First-principles data

formula & symmetry & functional & result \\
\hline
cubic Ba₂AgTaO₆ & Fm-3m & r²SCAN & number of electrons in occupied 4d states per Ag atom 9.1; Ag 4d-band center vs. VBM (occupied states) -4.05 eV; number of electrons in occupied 5p states per Ba atom 5.9; Ba 5p-band center vs. VBM (occupied states) -10.80 eV; number of electrons in occupied 5d states per Ta atom 2.5; Ta 5d-band center vs. VBM (occupied states) -3.73 eV \\
monoclinic AgTeCl & C2/m & r2SCAN+rVV10 & number of electrons in occupied 3p states per Cl atom 5.6; occupied Cl 3p band center relative to the Fermi level -3.41 eV \\
tetragonal La₅Fe₂Cu & I4/mcm & r²SCAN & number of electrons in occupied 3d states per Cu atom 9.7; occupied Cu 3d band center relative to the Fermi level -3.01 eV \\
orthorhombic YZr₂RhPt₂Zn₃ & Amm2 & r²SCAN & number of electrons in occupied 4d states per Y atom 2.4; occupied Y 4d band center relative to the Fermi level -2.72 eV; number of electrons in occupied 4d states per Zr atom 3.1; occupied Zr 4d band center relative to the Fermi level -2.54 eV; number of electrons in occupied 4d states per Rh atom 8.7; occupied Rh 4d band center relative to the Fermi level -2.45 eV \\
monoclinic Pd₄Pt₃Au₂ & C2/m & r²SCAN & number of electrons in occupied 4d states per Pd atom 9.3; occupied Pd 4d band center relative to the Fermi level -2.53 eV; number of electrons in occupied 5d states per Pt atom 9.0; occupied Pt 5d band center relative to the Fermi level -2.74 eV; number of electrons in occupied 5d states per Au atom 9.7; occupied Au 5d band center relative to the Fermi level -4.23 eV \\
tetragonal Sc₂CoRh & P4/mmm & r²SCAN & number of electrons in occupied 3d states per Sc atom 1.9; occupied Sc 3d band center relative to the Fermi level -2.07 eV; number of electrons in occupied 3d states per Co atom 7.9; occupied Co 3d band center relative to the Fermi level -1.73 eV; number of electrons in occupied 4d states per Rh atom 8.4; occupied Rh 4d band center relative to the Fermi level -2.78 eV \\
monazite-type SrSeO₄ & - & r²SCAN & number of electrons in occupied 4p states per Se atom 1.4; Se 4p-band center vs. VBM (occupied states) -5.02 eV; number of electrons in occupied 2p states per O atom 4.9; O 2p-band center vs. VBM (occupied states) -1.91 eV \\
tetragonal Y₃Rh₄In & P4/mmm & r²SCAN & number of electrons in occupied 5p states per In atom 2.1; occupied In 5p band center relative to the Fermi level -3.18 eV \\
orthorhombic ScPTe & Pmmn & r2SCAN+rVV10 & number of electrons in occupied 5p states per Te atom 4.5; occupied Te 5p band center relative to the Fermi level -2.23 eV \\
triclinic CuSnF₆ & P-1 & r²SCAN & number of electrons in occupied 2p states per F atom 5.6; F 2p-band center vs. VBM (occupied states) -4.12 eV \\
Ba2InO3Br & P4/nmm & r²SCAN & number of electrons in occupied 5p states per Ba atom 5.9; Ba 5p-band center vs. VBM (occupied states) -10.92 eV; number of electrons in occupied 5s states per In atom 0.6; In 5s-band center vs. VBM (occupied states) -4.83 eV; number of electrons in occupied 5p states per In atom 0.8; In 5p-band center vs. VBM (occupied states) -2.70 eV \\
Eu6AsO12 & R-3 & r²SCAN & number of electrons in occupied 4p states per As atom 1.2; occupied As 4p band center relative to the Fermi level -5.23 eV; number of electrons in occupied 2p states per O atom 4.8; occupied O 2p band center relative to the Fermi level -2.39 eV \\
tetragonal Mn₃RhPt₁₂ & P4/mmm & r²SCAN & number of electrons in occupied 3d states per Mn atom 5.5; occupied Mn 3d band center relative to the Fermi level -2.88 eV; number of electrons in occupied 4d states per Rh atom 8.2; occupied Rh 4d band center relative to the Fermi level -2.67 eV; number of electrons in occupied 5d states per Pt atom 9.0; occupied Pt 5d band center relative to the Fermi level -3.50 eV \\
Ba3Pt3Ga8 & Immm & r²SCAN & number of electrons in occupied 5p states per Ba atom 5.9; occupied Ba 5p band center relative to the Fermi level -13.62 eV; number of electrons in occupied 5d states per Pt atom 9.1; occupied Pt 5d band center relative to the Fermi level -3.30 eV; number of electrons in occupied 4s states per Ga atom 1.2; occupied Ga 4s band center relative to the Fermi level -6.33 eV \\
cubic MnPdAuIn & F-43m & r²SCAN & number of electrons in occupied 5s states per In atom 1.3; occupied In 5s band center relative to the Fermi level -6.56 eV; number of electrons in occupied 5p states per In atom 2.6; occupied In 5p band center relative to the Fermi level -3.65 eV \\
trigonal Cs₂NaCoH₆ & P-3m1 & r²SCAN & number of electrons in occupied 5p states per Cs atom 6.0; Cs 5p-band center vs. VBM (occupied states) -8.73 eV; number of electrons in occupied 3d states per Co atom 7.9; Co 3d-band center vs. VBM (occupied states) -0.60 eV; number of electrons in occupied 1s states per H atom 1.4; H 1s-band center vs. VBM (occupied states) -2.43 eV \\